SnSb3(PO4)4 (Pm), 119Sn Mössbauer spectrum; r²SCAN; Sn isomer shift relative to CaSnO3 or SnO2: 1.67 mm/s; QS(Sn): 0.92 mm/s; principal EFG component Vzz at the Sn site: -10.8 ×10²¹ V/m²; η of the EFG at Sn: 0.36
Fr2CaSnCl6 (Fm-3m), Sn-119 Moessbauer spectrometry; r²SCAN+rVV10; Sn isomer shift relative to CaSnO3 or SnO2: 4.42 mm/s; QS(Sn): 0.00 mm/s
SnBi (I-4m2), Sn-119 Moessbauer spectrometry; r²SCAN+rVV10; Sn isomer shift relative to CaSnO3 or SnO2: 2.75 mm/s; QS(Sn): -0.01 mm/s
SrSnV2O8 (P-3m1), Sn-119 Moessbauer spectrometry; r²SCAN; Sn isomer shift relative to CaSnO3 or SnO2: -0.12 mm/s; QS(Sn): 0.44 mm/s; principal EFG component Vzz at the Sn site: -5.31 ×10²¹ V/m²; η of the EFG at Sn: 0.00
Y2RhSnSi (C2/m), Sn-119 Moessbauer spectrometry; r²SCAN; Sn isomer shift relative to CaSnO3 or SnO2: 1.83 mm/s; QS(Sn): -1.20 mm/s; principal EFG component Vzz at the Sn site: 14.1 ×10²¹ V/m²; η of the EFG at Sn: 0.43
CsRbSnTeS2 (C2/m), Sn-119 Moessbauer spectrometry; r²SCAN+rVV10; Sn isomer shift relative to CaSnO3 or SnO2: 1.45 mm/s; QS(Sn): 1.28 mm/s; principal EFG component Vzz at the Sn site: -13.8 ×10²¹ V/m²; η of the EFG at Sn: 0.87
Sr2In3Sn2 (C2/m), Sn-119 Moessbauer spectrometry; r²SCAN; Sn isomer shift relative to CaSnO3 or SnO2: 2.18 mm/s; QS(Sn): 0.60 mm/s; principal EFG component Vzz at the Sn site: -6.53 ×10²¹ V/m²; η of the EFG at Sn: 0.80
stannite Cu2CdSnSe4 (I-42m), 119Sn Mössbauer spectrum; r²SCAN; Sn isomer shift relative to CaSnO3 or SnO2: 1.90 mm/s; QS(Sn): 0.09 mm/s; principal EFG component Vzz at the Sn site: -1.11 ×10²¹ V/m²; η of the EFG at Sn: 0.00
K3In3SnS8 (R-3m), 119Sn Mössbauer spectrum; r²SCAN+rVV10; Sn isomer shift relative to CaSnO3 or SnO2: 1.08 mm/s; QS(Sn): -0.12 mm/s; principal EFG component Vzz at the Sn site: 1.46 ×10²¹ V/m²; η of the EFG at Sn: 0.00
Hf3Sn (Pm-3m), 119Sn Mössbauer spectrum; r²SCAN; Sn isomer shift relative to CaSnO3 or SnO2: 1.37 mm/s; QS(Sn): 0.00 mm/s
Ca8Ag2Sn (C2/m), 119Sn Mössbauer spectrum; r²SCAN; Sn isomer shift relative to CaSnO3 or SnO2: 1.89 mm/s; QS(Sn): -0.80 mm/s; principal EFG component Vzz at the Sn site: 9.25 ×10²¹ V/m²; η of the EFG at Sn: 0.49
SrPdSn (P21/c), Sn-119 Moessbauer spectrometry; r²SCAN; Sn isomer shift relative to CaSnO3 or SnO2: 1.87 mm/s; QS(Sn): 1.34 mm/s; principal EFG component Vzz at the Sn site: -14.1 ×10²¹ V/m²; η of the EFG at Sn: 0.96
Y5SnS4 (I4/m), Sn-119 Moessbauer spectrometry; r²SCAN; Sn isomer shift relative to CaSnO3 or SnO2: 1.92 mm/s; QS(Sn): -0.12 mm/s; principal EFG component Vzz at the Sn site: 1.41 ×10²¹ V/m²; η of the EFG at Sn: 0.00
La2SnN (Cccm), Sn-119 Moessbauer spectrometry; r²SCAN+rVV10; Sn isomer shift relative to CaSnO3 or SnO2: 2.18 mm/s; QS(Sn): 1.69 mm/s; principal EFG component Vzz at the Sn site: -19.2 ×10²¹ V/m²; η of the EFG at Sn: 0.64
MgAg14Sn (P4/mmm), Sn-119 Moessbauer spectrometry; r²SCAN; Sn isomer shift relative to CaSnO3 or SnO2: 2.00 mm/s
Li2MnSnS4 (Pc), Sn-119 Moessbauer spectrometry; r²SCAN; Sn isomer shift relative to CaSnO3 or SnO2: 1.31 mm/s; QS(Sn): -0.07 mm/s; principal EFG component Vzz at the Sn site: 0.84 ×10²¹ V/m²; η of the EFG at Sn: 0.59
CaRh2GaSn (P4/nmm), Sn-119 Moessbauer spectrometry; r²SCAN; Sn isomer shift relative to CaSnO3 or SnO2: 1.69 mm/s; QS(Sn): 0.62 mm/s; principal EFG component Vzz at the Sn site: -7.53 ×10²¹ V/m²; η of the EFG at Sn: 0.00
SrY2Sn2 (P4/mbm), Sn-119 Moessbauer spectrometry; r²SCAN; Sn isomer shift relative to CaSnO3 or SnO2: 1.84 mm/s; QS(Sn): -1.44 mm/s; principal EFG component Vzz at the Sn site: 17.3 ×10²¹ V/m²; η of the EFG at Sn: 0.20
GaSnO2Cl (P21/m), Sn-119 Moessbauer spectrometry; r²SCAN+rVV10; Sn isomer shift relative to CaSnO3 or SnO2: 3.25 mm/s; QS(Sn): 1.56 mm/s; principal EFG component Vzz at the Sn site: -18.6 ×10²¹ V/m²; η of the EFG at Sn: 0.30
InSnMoO6 (P42nm), 119Sn Mössbauer spectrum; r²SCAN; Sn isomer shift relative to CaSnO3 or SnO2: 0.20 mm/s; QS(Sn): -0.73 mm/s; principal EFG component Vzz at the Sn site: 8.13 ×10²¹ V/m²; η of the EFG at Sn: 0.72
MgPdAuSn (F-43m), Sn-119 Moessbauer spectrometry; r²SCAN; Sn isomer shift relative to CaSnO3 or SnO2: 1.73 mm/s; QS(Sn): 0.00 mm/s
Hf5GaSn3 (P63/mcm), Sn-119 Moessbauer spectrometry; r²SCAN; Sn isomer shift relative to CaSnO3 or SnO2: 1.62 mm/s; QS(Sn): 0.70 mm/s; principal EFG component Vzz at the Sn site: -7.61 ×10²¹ V/m²; η of the EFG at Sn: 0.83
Ba4CrSn3O12 (Im-3m), 119Sn Mössbauer spectrum; r²SCAN; Sn isomer shift relative to CaSnO3 or SnO2: 0.05 mm/s; QS(Sn): -0.31 mm/s; principal EFG component Vzz at the Sn site: 3.74 ×10²¹ V/m²; η of the EFG at Sn: 0.04
Y3IrPt2Sn3 (P-62m), Sn-119 Moessbauer spectrometry; r²SCAN; Sn isomer shift relative to CaSnO3 or SnO2: 1.58 mm/s; QS(Sn): -0.63 mm/s; principal EFG component Vzz at the Sn site: 6.65 ×10²¹ V/m²; η of the EFG at Sn: 0.95